First-principles data

[PBE+D3(BJ)] Bi2Sb2Se3Te3 (P-1): unit-cell parameter a = 4.215 Å, cell length b = 7.304 Å, unit-cell parameter c = 9.988 Å
[PBE] PtNiSi₂ (platinum nickel silicide) (Pmc2₁), Cu_Ni (next to 2 Ni, 2 Pt and 6 Si), 25% Cu: unit-cell parameter a = 3.533 Å, cell length b = 11.70 Å, unit-cell parameter c = 5.429 Å, average distance from the dopant site to its 10 nearest neighbors = 2.606 Å, volume change per atom = 1.343 %
[PBEsol] MgZn₂Te₃ (magnesium zinc telluride) (P3m1): unit-cell parameter a = 4.366 Å, unit-cell parameter c = 10.80 Å
[PBEsol] Co3PdGeSi3 (R3), Sb substituting for Ge, 1 in 4: unit-cell parameter a = 6.403 Å, unit-cell parameter c = 8.070 Å, average distance from the dopant site to its 13 nearest neighbors = 2.705 Å, volume change per atom = 2.025 %
[PBEsol] intermetallic KNa₄Ba (P-6m2), Hf_Na (site 1 of 3), 4.17% Hf: unit-cell parameter a = 7.121 Å, unit-cell parameter c = 11.82 Å, average distance from the dopant site to its 6 nearest neighbors = 3.542 Å, volume change per atom = -2.824 %
[PBEsol] intermetallic Ni₂In₃ (P-3m1): unit-cell parameter a = 4.343 Å, unit-cell parameter c = 5.277 Å, mass density = 8.895 g/cm3, average nearest-neighbour interatomic distance = 2.614 Å, separation of the closest pair of atoms = 2.613 Å [experiment: a = 4.387, c = 5.295 Å (δ', D5_13)]
[PBEsol] intermetallic Nb₆SnPb (Pm-3), Zn_Sn, 1 in 4: unit-cell parameter a = 5.262 Å, average distance from the dopant site to its 12 nearest neighbors = 2.866 Å, volume change per atom = -0.982 %
[PBEsol] SrC2N2S2 (C2/c), Y substituting for Sr, 1 in 4: unit-cell parameter a = 9.807 Å, cell length b = 6.402 Å, unit-cell parameter c = 7.891 Å, average distance from the dopant site to its 4 nearest neighbors = 2.380 Å, volume change per atom = -4.371 %
[PBE] NiAs-type chromium antimonide: unit-cell parameter a = 4.017 Å, unit-cell parameter c = 5.864 Å, mass density = 7.043 g/cm3, average nearest-neighbour interatomic distance = 2.744 Å, separation of the closest pair of atoms = 2.744 Å [experiment: a = 4.11, c = 5.47 Å (NiAs type, composition may deviate from nominal), density = 7.11 g/cm³ (hexagonal, 298 K)]
[PBEsol] monoclinic sodium hydroxide, under +0.75% of biaxial strain in the (010) plane: unit-cell parameter a = 3.432 Å, cell length b = 3.362 Å, unit-cell parameter c = 5.697 Å
[PBEsol] LaTaN2O (Fmmm), C substituting for N (6-fold site), 1 in 12: unit-cell parameter a = 7.872 Å, cell length b = 7.975 Å, unit-cell parameter c = 8.285 Å, average distance from the dopant site to its 2 nearest neighbors = 2.102 Å, volume change per atom = 0.630 %
[r²SCAN] AgAsO₃ (R-3c): unit-cell parameter a = 5.719 Å, unit-cell parameter c = 15.88 Å, mass density = 5.111 g/cm3, average nearest-neighbour interatomic distance = 1.814 Å, mean bond length at the As site for 3-fold coordination = 1.659 Å
[PBEsol] beta-mercury sulfide, I_S, 1 in 16: unit-cell parameter a = 5.945 Å, average distance from the dopant site to its 4 nearest neighbors = 3.021 Å, volume change per atom = 3.182 %
[LDA] intermetallic Co₃Pd (Pmm2), Cu_Co (site 3 of 3), 4.17% Cu: unit-cell parameter a = 2.544 Å, cell length b = 4.036 Å, unit-cell parameter c = 4.386 Å, average distance from the dopant site to its 12 nearest neighbors = 2.533 Å, volume change per atom = 0.285 %
[PBEsol] Ca₃Ag₃PSb₂ (P-6): unit-cell parameter a = 7.254 Å, unit-cell parameter c = 4.376 Å, mass density = 5.982 g/cm3, average nearest-neighbour interatomic distance = 2.816 Å, mean bond length at the Ag site for 4-fold coordination = 2.808 Å
[PBE+D3(BJ)] BiSbSeTe₂ (R3m): unit-cell parameter a = 4.239 Å, unit-cell parameter c = 29.40 Å, mass density = 7.242 g/cm3, average nearest-neighbour interatomic distance = 3.013 Å, mean interlayer distance = 9.799 Å